DFT results

amorphous InGaZnO₄ cooled from the melt at 270 K/ps, O atom (of a hydroxyl; neighbours In at 2.18 Å (which has 6 O), In at 2.23 Å (6 O); H at 0.992 Å; 0.99 Å from the defect) at interstitial H (charge -1; as a hydroxyl; nearest metals Zn at 2.6 Å, In at 2.6 Å, In at 2.7 Å, Ga at 3.0 Å and In at 3.4 Å) | LAK on r2SCAN geometries (remark: such values missed their lab check; a learned potential made the glass; metals trap two of the electrons, and in HSE06 such forms are almost never as stable as charge +1) | NQCC C_Q for ¹⁷O: 6.45 MHz | quadrupole asymmetry parameter η: 0.50
rutile TiO₂(110) after chlorination to a terminal Cl density of 2.6/nm² and a bridging Cl density of 2.6/nm², etch step *TiCl + HCl(g) → *TiCl-Cl + H (on 1 O) (HCl splitting its H-Cl bond), simulation cell with a 1.15 nm² cross-section parallel to the surface | r2SCAN+rVV10 (remark: not checked against measurements; includes the strain of a crowded layer; sensitive to the slab's thickness) | initial-state adsorption energy E_ads (negative values indicate binding): -0.68 eV
H migration (inward) at Al₃Ta(110) (Al termination), from the most stable adsorbed state of H to its most stable absorbed state at depth ≤ 2.15 Å, at 1.4 atoms/nm², tunneling ignored | r2SCAN+rVV10 + harmonic transition-state theory on rescaled rev-vdW-DF2 geometries and vibrations (remark: not checked against measurements) | decimal logarithm of the rate constant k in reciprocal seconds at 200 °C: 4.2 | decimal logarithm of the rate constant k in reciprocal seconds at 300 °C: 5.8 | decimal logarithm of the rate constant k in reciprocal seconds at 400 °C: 6.8
sixfold-coordinated site on the α-AlF₃ (011̄2) surface, ligand transfer F* + AlCl(CH3)2 → Cl* + AlF(CH3)2, which hands Cl to a top Al atom (originally bonded to 6 F), simulation cell with a 1.92 nm² cross-section parallel to the surface | ωB97M-V//r2SCAN+rVV10 (remark: r2SCAN+rVV10 missed its lab check on barriers; a higher saddle may lie on the way; a lower path may exist) | energy barrier from the adsorbed state: 1.24 eV | ΔETS (relative to the separated reactants): -0.93 eV | reverse barrier from the adsorbed products: 1.76 eV | max_(i<j) (Ej − Ei) along the reaction path, including desorption: 2.79 eV
gaseous SiMe2(SH)⁺, singlet, cation of: dimethyl(sulfanyl)silicon | ωB97X-D3(BJ) | energy of zero-point vibrations: 2.292 eV
NiAl in Pm-3m, free-standing 1.21 nm thick (110) film, 6 atomic layers, with 8.6 O atoms/nm² adsorbed in an ordered layer on the top face, 300 K, current along [1-10] | PBEsol on rescaled r2SCAN geometries (remark: not checked against measurements) | width-normalized ballistic conductance: 7.70 G₀/nm | area-normalized ballistic conductance: 0.491 ×10¹⁵ S/m² | ballistic conductance per unit area normalised by its bulk value: 0.476 | conductivity relative to bulk at the same constant relaxation time: 0.321 | G_bal/G_bal,clean along the same crystal direction: 0.552
β-Ga2O3 in C2/m, Cu on Ga's site, charge 0, spin 1, on the Ga site with 6 O at a mean 2.00 Å, about Cs symmetry, nucleus: O with 3 Ga at 1.87 to 2.07 Å and 1 Cu at 2.05 Å, 2.05 Å from the atom with the most spin, mean of 2 alike | r2SCAN on HSE06 geometries (remark: in a test radical the isotropic part was over 25% off the all-electron value) | a_iso(¹⁷O): -25.9 MHz | ¹⁷O anisotropic hfi parameter (A∥ − a)/2: -11.4 MHz
initially bare monoclinic HfO2(-111), after adsorbing 5.3 HCl per nm², removal of one surface atom as HfCl4(g), 1.31 nm² cell | HSE06//r2SCAN+rVV10 (remark: not checked against measurements; a rebuilt layer, which a real surface needn't reach; an upper bound) | lowest removal energy found among the sites, with any ligands supplied by the surface: 4.22 eV
the gas-phase dissociative electron attachment e⁻ + GeOCl → GeCl + O⁻ | B2GP-PLYP-D3(BJ)//ωB97X-D3(BJ) (remark: not checked against measurements) | 0 K thermochemical threshold energy: 2.49 eV
Rh₂Si(111) surface in Pnma, outer planes as cut: Rh/Si/Si/Rh at depths of 0.0/0.6/0.8/0.9 Å, axes: 5.5 × 3.9 × 7.4 Å | rev-vdW-DF2 (remark: not checked against measurements) | electron work function: 4.69 eV
electron-induced loss of a singly charged fluorine cation from gas-phase ClF₄ leaving neutral ClF₃ and 2 free electrons | CCSD(T)//ωB97X-D3(BJ) (remark: not checked against measurements) | 0 K thermochemical threshold energy: 17.75 eV
bare (100) face of Si with tilted dimers in p(2×2) periodicity, one impact of a neutral 50 eV Ar atom, incident at 75° from the normal, on a line that passes 1.56 Å from Si at the top and 1.55 Å from Si 0.7 Å below the top, slab at 0 K, depths below the host's highest atom, negative above it | r2SCAN molecular dynamics (remark: one trajectory, not a mean) | slab kinetic energy at 25.9 fs: 0.00 eV | slab kinetic energy at 30.1 fs: 0.03 eV | slab kinetic energy at 38.8 fs: 1.16 eV | slab kinetic energy at 52 fs: 3.53 eV | slab kinetic energy at 79.2 fs: 4.13 eV | slab kinetic energy at 106.1 fs: 2.36 eV